DFT results

## Rb₂NaTa₃O₉ in P3̄m1
PBEsol results
elastic modulus C33: 332.8 GPa
elastic modulus C44: 149.7 GPa
Voigt-Reuss-Hill Poisson ratio ν_VRH: 0.242
longitudinal wave speed cL in a polycrystal: 6.961 km s⁻¹
transverse sound velocity vt of the polycrystalline aggregate: 4.061 km s⁻¹
Debye temperature from elastic wave velocities: 573.6 K

## BaCaAu2Ag2 in P-3m1
PBEsol results
elastic modulus C33: 65.75 GPa
elastic modulus C44: 18.70 GPa
Voigt-Reuss-Hill Poisson ratio ν_VRH: 0.342
longitudinal wave speed cL in a polycrystal: 3.031 km s⁻¹
transverse sound velocity vt of the polycrystalline aggregate: 1.484 km s⁻¹
Debye temperature from elastic wave velocities: 170.3 K

## ZrHfAlC in P3̄m1
PBEsol results
elastic modulus C33: 251.8 GPa
elastic modulus C44: 101.4 GPa
Voigt-Reuss-Hill Poisson ratio ν_VRH: 0.198
longitudinal wave speed cL in a polycrystal: 5.988 km s⁻¹
transverse sound velocity vt of the polycrystalline aggregate: 3.673 km s⁻¹
Debye temperature from elastic wave velocities: 472.9 K

## HfTiN in P4/nmm
PBEsol results
elastic modulus C33: 290.5 GPa
elastic modulus C44: 121.5 GPa
Drude plasma energy ħω_p averaged over directions: 4.564 eV
intraband plasma frequency ωp (E ∥ ab): 5.427 eV
bare c-axis plasma frequency ωp,c: 1.894 eV
direction-averaged ρλ: 12.82 10⁻¹⁶ Ω m²

## HfTi₂Ga₃ in P3̄m1
PBEsol results
elastic modulus C33: 260.9 GPa
elastic modulus C44: 21.08 GPa
Voigt-Reuss-Hill Poisson ratio ν_VRH: 0.394
longitudinal wave speed cL in a polycrystal: 4.312 km s⁻¹
transverse sound velocity vt of the polycrystalline aggregate: 1.804 km s⁻¹
Debye temperature from elastic wave velocities: 239.3 K

## GaAl₂B₂As₅ in R3m
PBEsol results
elastic modulus C33: 203.9 GPa
elastic modulus C44: 43.52 GPa
Voigt-Reuss-Hill Poisson ratio ν_VRH: 0.248
calculated Vickers hardness (empirical relation): 7.863 GPa
longitudinal wave speed cL in a polycrystal: 5.846 km s⁻¹
transverse sound velocity vt of the polycrystalline aggregate: 3.382 km s⁻¹

## CaNi₄GeP₂ in P4/mmm
PBEsol results
elastic modulus C33: 230.8 GPa
elastic modulus C44: 78.40 GPa
Voigt-Reuss-Hill Poisson ratio ν_VRH: 0.320
longitudinal wave speed cL in a polycrystal: 5.965 km s⁻¹
transverse sound velocity vt of the polycrystalline aggregate: 3.068 km s⁻¹
Debye temperature from elastic wave velocities: 429.2 K

## CuTaGe in I4/mmm
PBEsol results
elastic modulus C33: 268.4 GPa
elastic modulus C44: 78.27 GPa
direction-averaged ρλ: 24.64 10⁻¹⁶ Ω m²
bulk resistivity × MFP, basal plane: 22.41 10⁻¹⁶ Ω m²
Voigt-Reuss-Hill Poisson ratio ν_VRH: 0.313
longitudinal wave speed cL in a polycrystal: 4.981 km s⁻¹